DFT results

* adsorbate-free W (110) facet, C atom (bonded to 2 H, N and C; one of 3 alike) of intact adsorbed Hf(NEtMe)4, surface coverage 0.67 nm⁻²: r2SCAN+rVV10 bond distance R(C–H) 1.10 angstrom, bond distance R(C–N) 1.49 angstrom, d_C-C 1.52 angstrom, z − z(top heavy atom of the adsorbate-free surface) 3.1 angstrom
* bare 4H-SiC(11-20), C atom (bonded to H and 2 C, and to Si of the surface) of intact adsorbed pyridine, coverage 0.93 per nm²: r2SCAN+rVV10 bond distance R(C–H) 1.09 angstrom, C-C bond length (min) 1.49 angstrom, upper end of the C–C bond-length range 1.56 angstrom, adsorbate–substrate bond distance d(C–Si) 1.92 angstrom, z − z(top heavy atom of the adsorbate-free surface) 1.5 angstrom
* NH2/NH-terminated β-Si3N4(0001) with 6.0 NH2 nm⁻² and 6.0 NH nm⁻², C atom (in C5H5Ni; bonded to H and 2 C; one of 3 alike) of the adsorbed product of the step N-H* + NiCp2 → N-Ni(C5H5)* + CpH, surface coverage 0.67 nm⁻²: r2SCAN+rVV10 (remark: the product may have lower forms) bond distance R(C–H) 1.08 angstrom, C-C bond length (min) 1.39 angstrom, upper end of the C–C bond-length range 1.44 angstrom, z − z(top heavy atom of the adsorbate-free surface) 2.3 angstrom
* Ge(100)-2×1 surface saturated with H–Ge–Ge–OH dimers, all oriented the same way within a row, C atom (in C2H6In; bonded to 3 H and In; one of 2 alike) of reacted InMe3 (split into C2H6In (on O) and CH3 (on Ge)), surface coverage 0.78 nm⁻²: r2SCAN+rVV10 (remark: other products may be lower) bond distance R(C–H) 1.09 angstrom, bond distance R(C–In) 2.14 angstrom, z − z(top heavy atom of the adsorbate-free surface) 1.5 angstrom
* dehydrated amorphous SiO2 with strained, exposed Si sites and 1.4 free OH/nm², C atom (bonded to H, 2 C and Mg; C-C 1.37 to 1.48 Å, C-Mg 2.34 Å) of intact adsorbed MgCp2, surface coverage 0.69 nm⁻²: r2SCAN+rVV10 (remark: one small patch, and a learned potential made the glass; the surface is metastable, as it has a lower form; partly dissociated, with a bond stretched by over 18%; at best metastable, as a reacted form is lower) bond distance R(C–H) 1.08 angstrom, z − z(top heavy atom of the adsorbate-free surface) 1.4 angstrom